Computed values

formula  space group  case  method  remark  result
Ba3P2H2  P3m1  -  r2SCAN+rVV10  -  enthalpy of formation -0.92 eV/atom
Th-Al compound ThAl₂  #227  (311) facet  RPBE  on (311), nearest to Al and Th  E_ads(dissociated CH₄, adjacent fragments, RPBE) 0.19 eV
As1 Cl1 Na1 Zr1  #123  face: (0 0 1)  a learned potential, on slabs that it relaxed and DFT didn't  -  mean surface energy γ of the equilibrium morphology (slabs relaxed by ML force field, not by DFT) 0.52 J m-2; fractional contribution of the dominant facet family to the Wulff surface area, using MLFF-relaxed rather than DFT-relaxed slabs 55 %; equilibrium crystal shape (ECS) flatness (slabs relaxed by ML potential, not DFT) 1.63; elongation of the Wulff construction from slabs optimized with a machine learning interatomic potential but not with DFT 1; sphericity Ψ of the Wulff construction from slabs optimized with a machine-learned interatomic potential and not with DFT 0.79; {001} contribution to the surface area of the equilibrium crystal shape (ECS), from slabs optimized with an ML potential rather than DFT 45 %
Si1 Te6 Zn4  #111  -  r2SCAN+rVV10  -  calculated bandgap energy 1.16 eV
C_B(0,0) C_B(1,-1) C_B(1,0) C_N(0,-1) C_N(1,-1) C_N(1,1) defect in hBN under (+1, 0)% strain  -  -  ΔSCF with r2SCAN (spin-purified singlet)  -  0–0 transition energy 1.678 eV
Ag₃RhCl₆ (silver rhodium chloride)  #163  -  r²SCAN  -  net magnetic moment μ 0.00 μ_B/atom
chalcopyrite CuAlSe₂ (110) surface  -  against: water  HSE06, with the vacuum from r2SCAN+rVV10  -  ionization energy (HSE06) 5.97 eV; depth of the HSE06 conduction band minimum below the vacuum level 3.49 eV
BaAcGaO₄ (barium actinium gallium oxide)  #107  -  r²SCAN  -  volume per atom 14.7 A^3/atom
RhIr₂SnB (rhodium iridium tin boride)  #127  -  r²SCAN  -  net magnetic moment μ 0.00 μ_B/atom
Zn-doped GaAs (10^19.15 cm⁻³) grown at 800 °C with an anion share of 0.5  -  -  VASP (PBEsol with hybrid band edges)  in holes, at the solubility limit  log₁₀(doping limit/cm⁻³) 19.87
RbTaO3  Pm-3m  -  r²SCAN  -  density ρ 7.96 g/cc; signed distance to the hull of all other phases (positive above) 24 meV atom⁻¹; atomisation energy per atom 6.25 eV/atom
HgAl₈As₉ (mercury aluminum arsenide)  #119  -  r²SCAN  -  net magnetic moment μ 0.00 μ_B/atom